Relaxed structures from a DFT study of Fe on Al's site at the As core of the 90° Shockley partial in AlAs (F-43m)

They can include metastable forms and reference structures, such as a clean host or a free molecule. Learned potentials proposed many of the starting structures, and made any amorphous part.

The defect in the dipole's cell (Al287As288Fe, charge -1, net moment 4 μB), relaxed in r2SCAN:
576
Lattice="19.6482 -19.728 0.0167 22.0094 19.728 -0.0284 0 0 16.0645" pbc="T T T"
Al 22.727 -16.024 0.012
Al 17.996 -12.741 0.01
As 10.989 -10.265 0.022
As 17.975 -10.275 0.007
Al 20.299 -9.453 0.005
As 20.343 -6.989 0.005
As 27.237 -6.996 0.001
Al 22.664 -6.16 0.002
Al 29.547 -6.2 0.021
Al 8.612 -6.122 0.018
As 36.281 -3.811 0.005
As 8.519 -3.665 0.018
As 22.8 -3.696 -0.001
As 29.627 -3.735 0.014
Al 3.813 -2.861 0.011
Al 18.216 -2.871 0
Al 1.096 0.416 0.013
Al 7.93 0.404 0.037
As 35.445 2.807 -0.004
As 21.198 2.874 -0.005
Al 23.527 3.713 -0.008
Al 16.688 3.755 -0.001
As 30.643 6.135 0.044
As 16.754 6.196 0.007
As 23.637 6.172 -0.001
Al 19.051 6.999 0.001
Al 25.968 6.99 0.004
Al 32.986 6.969 -0.001
As 12.154 9.42 -0.011
As 19.068 9.45 0.007
As 26.001 9.455 0.001
Al 14.456 10.217 0.028
Al 21.367 10.282 -0.003
Al 28.327 10.286 0.012
As 21.324 12.741 -0.006
As 28.299 12.751 -0.005
Al 16.72 13.477 0.004
Al 23.63 13.569 -0.01
As 23.512 16.027 -0.022
Al 18.878 16.83 -0.019
As 3.435 -0.415 0.072
Al 30.63 3.648 0.074
As 14.429 12.66 0.073
Al 31.946 -2.972 0.229
Al 13.978 0.613 0.251
As 32.509 -0.572 0.715
Al 11.652 0.605 1.36
As 34.786 -0.626 1.796
As 12.261 -3.575 1.859
As 28.862 -0.468 1.938
Al 24.382 0.427 1.931
As 10.968 2.931 1.92
As 16.964 -16.848 2.009
Al 19.278 -16.019 2.016
As 19.169 -13.56 2.015
As 26.063 -13.525 1.99
Al 14.471 -12.767 2.018
Al 21.481 -12.738 2.013
As 14.474 -10.282 2.013
As 21.451 -10.278 2.011
As 28.337 -10.276 1.996
Al 16.811 -9.451 2.016
Al 30.652 -9.521 2.009
Al 9.83 -9.397 2.034
Al 23.759 -9.448 2.01
As 30.645 -7.088 2.014
As 16.858 -6.98 2.02
As 23.793 -6.991 2.008
As 9.843 -6.903 2.023
Al 19.197 -6.161 2.014
Al 26.103 -6.181 2.005
Al 12.194 -6.059 1.952
As 5.031 -3.666 2.027
As 19.336 -3.698 2.018
As 26.206 -3.72 1.998
Al 35.158 -3.046 2.031
Al 21.677 -2.861 2.003
Al 28.515 -2.925 2.009
Al 14.706 -2.817 1.986
As 22.029 -0.411 1.986
Al 17.549 0.407 2.032
Al 39.309 0.425 1.965
As 4.224 2.871 1.999
As 17.769 2.868 2.007
As 24.694 2.879 1.992
Al 34.183 3.569 2.011
Al 20.071 3.702 2.008
Al 27.062 3.681 1.998
Al 6.487 3.755 1.963
Al 13.234 3.793 1.97
As 34.145 6.075 2
As 13.295 6.229 2.005
As 20.18 6.161 2.009
As 27.141 6.153 2.009
Al 8.713 7.011 1.957
Al 15.603 6.985 2.015
Al 22.488 6.999 2.008
As 15.612 9.428 2.032
As 22.523 9.461 2.008
As 29.513 9.458 2.024
Al 17.908 10.247 2.017
Al 24.84 10.292 2.008
As 17.87 12.698 2.021
As 24.811 12.756 2.001
Al 20.156 13.547 2.004
Al 27.131 13.598 2.005
As 20.038 16.004 1.989
Al 22.323 16.85 1.984
As 21.984 19.304 1.984
Al 32.937 -6.303 2.122
Al 7.358 -2.789 2.059
As 15.274 -0.422 2.063
Al 4.642 0.425 2.054
As 31.752 2.783 2.141
Al 29.485 6.972 2.052
As 7.023 -0.341 2.178
As 32.897 -3.873 2.261
Al 31.114 0.387 2.459
As 11.796 -0.388 3.676
Al 11.204 -2.759 3.928
As 38.129 -0.426 3.932
Al 27.715 0.416 3.891
Al 35.75 0.403 3.888
Al 9.864 3.784 3.949
As 20.436 -16.852 4.022
Al 22.738 -16.025 4.026
As 15.674 -13.569 4.022
As 22.627 -13.567 4.021
Al 18 -12.743 4.021
Al 24.926 -12.742 4.014
As 10.992 -10.276 4.034
As 17.979 -10.279 4.02
As 24.885 -10.29 4.015
Al 20.302 -9.457 4.019
Al 27.189 -9.493 4.008
Al 13.316 -9.403 4.013
As 27.189 -7.053 4.014
As 20.346 -6.995 4.017
As 13.339 -6.911 3.993
Al 29.505 -6.334 4.022
Al 22.663 -6.162 4.014
Al 15.7 -6.124 4.026
Al 8.686 -6.004 4.035
As 29.496 -3.915 4.006
As 15.806 -3.657 4.036
As 22.794 -3.702 4.01
As 8.716 -3.488 4.039
Al 3.792 -2.87 4.025
Al 18.19 -2.854 4.023
Al 25.114 -2.877 4.003
As 3.441 -0.418 4.016
As 25.41 -0.421 3.975
Al 1.119 0.422 3.997
Al 14.093 0.39 4.037
Al 20.925 0.419 4.026
As 28.213 2.843 4.031
As 14.324 2.863 3.964
As 21.211 2.873 4.012
As 35.447 2.85 4.005
As 7.562 3.014 3.997
Al 16.622 3.684 4.006
Al 23.539 3.71 4.003
Al 37.785 3.694 3.985
As 16.722 6.144 4.02
As 9.856 6.23 3.959
As 23.65 6.175 4.011
Al 12.154 7.015 4.008
Al 19.025 6.968 4.016
Al 25.979 7.003 4.013
Al 32.991 6.957 4.015
As 19.055 9.424 4.02
As 12.149 9.452 4.017
As 26.023 9.477 4.012
Al 14.464 10.206 4.048
Al 21.355 10.268 4.015
Al 28.354 10.327 4.022
As 21.316 12.727 4.01
As 28.361 12.814 4.008
Al 16.724 13.492 4.037
Al 23.621 13.56 4.006
As 23.498 16.017 3.994
Al 18.883 16.848 3.991
As 36.291 -3.784 4.057
As 18.583 -0.412 4.08
Al 30.626 3.624 4.14
As 30.646 6.112 4.08
As 14.448 12.64 4.091
Al 31.712 -3.041 4.262
Al 8.046 0.615 4.27
As 31.193 -0.624 4.802
Al 10.367 0.603 5.381
As 28.881 -0.616 5.78
As 34.814 -0.483 5.934
Al 39.306 0.419 5.942
As 10.978 2.937 5.936
As 16.953 -16.854 6.026
Al 19.273 -16.027 6.031
As 19.162 -13.566 6.032
As 26.061 -13.524 6.037
Al 14.51 -12.726 6.031
Al 21.477 -12.746 6.031
As 14.491 -10.253 6.019
As 21.443 -10.285 6.029
As 28.338 -10.276 6.018
Al 23.751 -9.458 6.022
Al 30.648 -9.502 6.044
Al 9.831 -9.403 6.042
Al 16.826 -9.441 6.027
As 16.871 -6.979 6.021
As 23.777 -7.004 6.025
As 9.842 -6.909 6.038
Al 19.206 -6.161 6.024
Al 26.088 -6.212 6.025
Al 12.191 -6.061 6.022
As 26.164 -3.76 6.022
As 5.008 -3.696 6.024
As 19.345 -3.703 6.02
As 12.251 -3.573 6.022
Al 28.475 -3.036 6.006
Al 21.684 -2.866 6.02
Al 35.128 -2.948 6.041
Al 7.323 -2.805 6.03
As 22.043 -0.419 6.026
Al 24.362 0.439 6.002
As 4.213 2.877 6.025
As 17.744 2.863 6.019
As 24.681 2.889 6.018
Al 13.266 3.725 5.981
Al 20.06 3.69 6.015
Al 27.035 3.706 6.016
Al 34.275 3.69 6.049
Al 6.486 3.755 6.03
As 13.289 6.178 6.002
As 20.173 6.152 6.022
As 27.133 6.171 6.027
As 34.194 6.158 6.025
Al 8.715 7.006 5.98
Al 15.593 6.969 6.031
Al 22.484 6.988 6.017
As 22.519 9.451 6.02
As 29.51 9.468 6.035
Al 17.909 10.232 6.029
Al 24.835 10.279 6.019
As 17.879 12.681 6.032
As 24.801 12.741 6.012
Al 20.159 13.55 6.017
Al 27.12 13.577 6.01
As 20.042 16.013 6.002
Al 22.328 16.857 6.002
As 22.01 19.316 5.978
As 30.643 -7.064 6.053
Al 32.945 -6.298 6.111
Al 14.666 -2.795 6.062
As 6.749 -0.407 6.102
Al 4.475 0.415 6.062
Al 17.38 0.415 6.072
Al 29.477 6.987 6.063
As 15.609 9.415 6.053
As 32.909 -3.859 6.197
As 14.994 -0.349 6.185
As 31.942 2.832 6.171
Al 32.598 0.449 6.493
As 10.222 -0.404 7.681
Al 10.839 -2.783 7.936
Al 27.949 0.421 7.917
Al 35.959 0.392 7.899
As 20.429 -16.853 8.043
Al 22.728 -16.023 8.045
As 15.676 -13.559 8.043
As 22.63 -13.561 8.04
Al 18.003 -12.736 8.043
Al 24.92 -12.7 8.031
As 17.977 -10.271 8.04
As 24.898 -10.25 8.032
Al 20.301 -9.451 8.038
Al 27.21 -9.455 8.026
Al 13.325 -9.428 8.033
As 13.369 -6.954 8.009
As 20.343 -6.988 8.038
As 27.232 -7 8.035
Al 22.664 -6.16 8.035
Al 8.612 -6.121 8.049
Al 15.72 -6.149 8.032
As 36.279 -3.802 8.029
As 8.519 -3.665 8.05
As 15.855 -3.692 8.028
As 22.799 -3.696 8.032
Al 3.815 -2.86 8.043
Al 18.216 -2.871 8.033
Al 25.123 -2.863 8.025
As 18.586 -0.428 8.026
As 25.563 -0.416 7.953
As 38.266 -0.437 7.978
Al 1.103 0.418 8.048
Al 20.905 0.421 8.013
As 35.468 2.829 8.046
As 7.626 2.88 8.011
As 21.197 2.874 8.026
As 28.243 2.864 8.003
As 14.403 3.013 8.015
Al 23.525 3.714 8.024
Al 37.792 3.704 8.021
Al 9.882 3.767 7.951
Al 16.687 3.754 8.031
As 9.853 6.21 7.983
As 16.754 6.196 8.039
As 23.635 6.173 8.03
Al 12.16 6.982 8.011
Al 19.051 6.997 8.033
Al 25.965 6.992 8.035
Al 32.989 6.969 8.039
As 12.154 9.422 8.022
As 19.07 9.447 8.039
As 26 9.456 8.032
Al 21.368 10.281 8.03
Al 28.326 10.288 8.041
As 21.326 12.74 8.026
As 28.299 12.753 8.025
Al 16.721 13.479 8.032
Al 23.632 13.568 8.022
As 23.515 16.027 8.01
Al 18.884 16.827 8.013
As 10.989 -10.266 8.055
Al 29.543 -6.212 8.056
As 29.61 -3.745 8.053
As 3.439 -0.414 8.105
Al 7.93 0.404 8.07
Al 30.64 3.632 8.134
As 30.65 6.119 8.069
Al 14.457 10.217 8.062
As 14.43 12.662 8.109
Al 31.929 -3.015 8.268
Al 13.977 0.613 8.283
As 32.478 -0.606 8.783
Al 11.652 0.605 9.392
As 34.78 -0.62 9.794
As 12.262 -3.574 9.891
As 19.17 -13.559 10.049
As 26.064 -13.524 10.023
Al 21.482 -12.737 10.047
As 14.475 -10.28 10.047
As 21.452 -10.277 10.044
As 28.337 -10.276 10.03
Al 16.812 -9.45 10.05
Al 30.653 -9.521 10.043
Al 23.759 -9.448 10.044
As 30.645 -7.087 10.05
As 23.793 -6.99 10.042
Al 19.197 -6.161 10.047
Al 26.103 -6.181 10.04
Al 12.195 -6.059 9.985
As 26.205 -3.72 10.034
Al 21.677 -2.861 10.037
Al 14.706 -2.817 10.018
As 28.859 -0.469 9.972
As 22.027 -0.411 10.019
Al 24.379 0.428 9.967
Al 39.318 0.429 10.005
As 4.224 2.871 10.032
As 10.967 2.931 9.952
As 17.769 2.867 10.039
As 24.693 2.88 10.021
Al 20.071 3.702 10.04
Al 27.06 3.684 10.033
Al 6.487 3.756 9.996
Al 13.234 3.793 10.003
As 34.146 6.078 10.039
As 13.295 6.229 10.037
As 20.18 6.161 10.042
As 27.14 6.156 10.037
Al 8.713 7.012 9.99
Al 15.603 6.985 10.047
Al 22.488 6.999 10.04
As 22.523 9.461 10.04
As 29.513 9.462 10.048
Al 17.909 10.246 10.047
Al 24.84 10.292 10.04
As 17.871 12.696 10.047
As 24.811 12.756 10.034
Al 20.157 13.545 10.035
Al 27.132 13.598 10.037
As 20.041 16.003 10.02
Al 22.325 16.849 10.016
As 21.99 19.304 10.017
As 16.969 -16.846 10.05
Al 19.282 -16.017 10.052
Al 14.472 -12.766 10.055
Al 9.83 -9.396 10.066
As 16.858 -6.979 10.053
As 9.843 -6.902 10.055
As 5.032 -3.666 10.06
As 19.336 -3.698 10.051
Al 35.149 -3.053 10.055
Al 28.514 -2.925 10.056
Al 7.358 -2.789 10.092
As 15.274 -0.422 10.096
Al 4.644 0.425 10.088
Al 17.549 0.406 10.065
Al 34.186 3.573 10.063
Al 29.483 6.978 10.074
As 15.612 9.428 10.065
Al 32.936 -6.301 10.16
As 7.024 -0.341 10.211
As 31.754 2.782 10.189
As 32.89 -3.869 10.307
Al 31.093 0.396 10.548
As 11.796 -0.387 11.708
As 38.118 -0.431 11.949
Al 27.719 0.417 11.934
Al 24.927 -12.741 12.047
As 24.887 -10.288 12.048
Al 27.191 -9.489 12.041
Al 13.316 -9.401 12.047
As 20.346 -6.996 12.05
As 27.193 -7.049 12.048
As 13.34 -6.909 12.026
Al 22.663 -6.162 12.047
As 29.513 -3.904 12.044
As 22.794 -3.702 12.043
Al 25.114 -2.875 12.039
Al 11.204 -2.759 11.961
As 3.441 -0.419 12.05
As 25.411 -0.419 12.007
Al 1.119 0.421 12.033
Al 35.725 0.387 11.961
As 14.324 2.863 11.997
As 21.211 2.874 12.044
As 7.562 3.014 12.03
Al 16.622 3.684 12.038
Al 23.54 3.71 12.035
Al 37.772 3.688 12.024
Al 9.864 3.784 11.982
As 9.856 6.229 11.992
As 23.651 6.175 12.042
Al 12.154 7.015 12.04
Al 19.025 6.969 12.048
Al 25.981 7.003 12.045
As 12.149 9.451 12.05
As 26.024 9.477 12.044
Al 21.355 10.267 12.048
As 21.316 12.727 12.043
As 28.361 12.814 12.04
Al 23.62 13.559 12.039
As 23.498 16.017 12.027
Al 18.88 16.846 12.019
As 20.438 -16.852 12.058
Al 22.739 -16.024 12.06
As 15.67 -13.573 12.056
As 22.628 -13.567 12.054
Al 17.997 -12.746 12.055
As 10.992 -10.272 12.067
As 17.978 -10.281 12.053
Al 20.301 -9.457 12.051
Al 29.509 -6.323 12.058
Al 15.7 -6.123 12.059
Al 8.686 -6.004 12.067
As 36.291 -3.793 12.076
As 15.806 -3.656 12.068
As 8.716 -3.487 12.071
Al 3.792 -2.87 12.058
Al 18.19 -2.854 12.056
As 18.583 -0.412 12.112
Al 14.093 0.39 12.07
Al 20.925 0.419 12.059
As 28.209 2.849 12.057
As 35.435 2.838 12.052
As 16.722 6.143 12.053
As 30.637 6.138 12.099
Al 32.988 6.962 12.054
As 19.055 9.425 12.052
Al 14.463 10.207 12.08
Al 28.354 10.327 12.052
As 14.447 12.64 12.126
Al 16.724 13.488 12.062
Al 30.615 3.659 12.182
Al 31.717 -2.987 12.311
Al 8.046 0.614 12.304
As 31.26 -0.565 12.879
Al 10.367 0.603 13.414
As 28.907 -0.607 13.803
Al 28.482 -3.018 14.037
As 34.77 -0.539 13.958
Al 24.365 0.438 14.037
Al 39.289 0.411 13.974
As 10.978 2.937 13.968
Al 13.266 3.725 14.013
Al 20.061 3.691 14.048
Al 27.034 3.705 14.048
As 13.29 6.177 14.034
Al 8.715 7.007 14.012
As 24.801 12.74 14.045
Al 20.156 13.551 14.049
Al 27.12 13.575 14.043
As 20.037 16.012 14.033
Al 22.324 16.856 14.033
As 22 19.315 14.008
As 16.948 -16.859 14.058
Al 19.267 -16.03 14.063
As 19.161 -13.568 14.065
As 26.061 -13.524 14.07
Al 14.499 -12.732 14.063
Al 21.475 -12.746 14.063
As 14.489 -10.257 14.051
As 21.443 -10.285 14.062
As 28.338 -10.276 14.05
Al 23.751 -9.457 14.054
Al 30.647 -9.501 14.076
Al 9.831 -9.4 14.074
Al 16.823 -9.444 14.059
As 30.643 -7.064 14.086
As 16.87 -6.98 14.053
As 23.779 -7.003 14.057
As 9.843 -6.906 14.071
Al 32.941 -6.287 14.144
Al 19.205 -6.162 14.057
Al 26.09 -6.208 14.057
Al 12.192 -6.059 14.055
As 26.171 -3.757 14.054
As 5.008 -3.698 14.057
As 19.345 -3.704 14.052
As 12.252 -3.572 14.055
Al 35.146 -2.955 14.071
Al 21.684 -2.866 14.053
Al 7.322 -2.806 14.063
Al 14.667 -2.794 14.095
As 6.748 -0.407 14.135
As 22.045 -0.419 14.059
Al 4.474 0.414 14.096
Al 17.381 0.416 14.105
As 4.214 2.876 14.058
As 17.745 2.863 14.052
As 24.679 2.888 14.05
Al 34.207 3.661 14.078
Al 6.487 3.755 14.063
As 34.188 6.145 14.057
As 20.174 6.153 14.055
As 27.133 6.172 14.059
Al 15.593 6.969 14.062
Al 22.486 6.988 14.05
Al 29.476 6.994 14.096
As 15.609 9.415 14.085
As 22.519 9.45 14.053
As 29.509 9.474 14.068
Al 17.908 10.234 14.061
Al 24.836 10.278 14.052
As 17.877 12.682 14.063
As 32.916 -3.855 14.229
As 14.995 -0.349 14.218
As 31.871 2.851 14.175
Fe 32.639 0.536 14.589
As 10.222 -0.404 15.713
Al 27.966 0.417 15.928
Al 35.913 0.356 15.915
As 13.369 -6.954 16.041
Al 10.839 -2.784 15.969
As 25.571 -0.415 15.986
As 38.246 -0.438 16.008
Al 20.906 0.421 16.046
As 7.626 2.879 16.043
As 28.237 2.864 16.036
As 14.403 3.013 16.048
Al 37.767 3.69 16.046
Al 9.882 3.766 15.983
As 9.853 6.21 16.015
Al 12.159 6.981 16.043
As 20.428 -16.855 16.073
As 15.67 -13.568 16.073
As 22.63 -13.561 16.071
Al 24.92 -12.699 16.063
As 24.899 -10.249 16.064
Al 27.211 -9.451 16.057
Al 13.324 -9.428 16.064
Al 15.72 -6.149 16.064
As 15.855 -3.692 16.06
Al 25.125 -2.86 16.054
As 18.587 -0.428 16.058
